First-principles data

Crystal, Symmetry, Theory, Result
Cs2AgCl3, Pnma, r²SCAN+rVV10, mean phonon frequency ⟨ω⟩ for Cs atoms 59 1/cm; mean phonon frequency ⟨ω⟩ for Ag atoms 68 1/cm; mean phonon frequency ⟨ω⟩ for Cl atoms 135 1/cm
Ho3Mn3Ga2Si, P-62m, r2SCAN, mean phonon frequency ⟨ω⟩ for Ho atoms 100 1/cm; mean phonon frequency ⟨ω⟩ for Mn atoms 156 1/cm; mean phonon frequency ⟨ω⟩ for Ga atoms 156 1/cm; mean phonon frequency ⟨ω⟩ for Si atoms 253 1/cm
Cu2ZnSnSe3S, Cm, r2SCAN, mean phonon frequency ⟨ω⟩ for Cu atoms 117 1/cm; mean phonon frequency ⟨ω⟩ for Zn atoms 139 1/cm; mean phonon frequency ⟨ω⟩ for Sn atoms 138 1/cm; mean phonon frequency ⟨ω⟩ for Se atoms 156 1/cm; mean phonon frequency ⟨ω⟩ for S atoms 263 1/cm
half-Heusler YAuSn, F-43m, r2SCAN, phonon band center 122 1/cm; θD (from mean phonon frequency) 234 K; largest gap in the phonon spectrum 24 1/cm; ZPVE 22.6 meV per atom; specific heat cv at 298 K 0.179 J/(g K)
ZnNi4O8, R-3m, r²SCAN+U, phonon band center 425 1/cm; θD (from mean phonon frequency) 815 K; largest gap in the phonon spectrum 0 1/cm; ZPVE 79.0 meV per atom; specific heat cv at 298 K 0.529 J/(g K)
ordered MnGa0.5Al0.5, Pmmm, r2SCAN, mean phonon frequency ⟨ω⟩ for Mn atoms 190 1/cm; mean phonon frequency ⟨ω⟩ for Ga atoms 162 1/cm; mean phonon frequency ⟨ω⟩ for Al atoms 280 1/cm
Ba2Mg2As2O, C2/m, r2SCAN, mean phonon frequency ⟨ω⟩ for Ba atoms 81 1/cm; mean phonon frequency ⟨ω⟩ for Mg atoms 279 1/cm; mean phonon frequency ⟨ω⟩ for As atoms 139 1/cm; mean phonon frequency ⟨ω⟩ for O atoms 299 1/cm
Mg3TeO6 (magnesium orthotellurate), R-3, r2SCAN, mean phonon frequency ⟨ω⟩ for Mg atoms 316 1/cm; mean phonon frequency ⟨ω⟩ for Te atoms 272 1/cm; mean phonon frequency ⟨ω⟩ for O atoms 472 1/cm
CoCN2 (cobalt carbodiimide), P63/mmc, r2SCAN, mean phonon frequency ⟨ω⟩ for Co atoms 187 1/cm; mean phonon frequency ⟨ω⟩ for C atoms 854 1/cm; mean phonon frequency ⟨ω⟩ for N atoms 583 1/cm
Gd2SCl4, C2/c, r2SCAN, mean phonon frequency ⟨ω⟩ for Gd atoms 102 1/cm; mean phonon frequency ⟨ω⟩ for S atoms 248 1/cm; mean phonon frequency ⟨ω⟩ for Cl atoms 165 1/cm
Ba2ScRuO6, Fm-3m, r2SCAN, mean phonon frequency ⟨ω⟩ for Ba atoms 111 1/cm; mean phonon frequency ⟨ω⟩ for Sc atoms 270 1/cm; mean phonon frequency ⟨ω⟩ for Ru atoms 268 1/cm; mean phonon frequency ⟨ω⟩ for O atoms 389 1/cm
Sr7Ru4O19, C2/m, r2SCAN, mean phonon frequency ⟨ω⟩ for Sr atoms 122 1/cm; mean phonon frequency ⟨ω⟩ for Ru atoms 259 1/cm; mean phonon frequency ⟨ω⟩ for O atoms 384 1/cm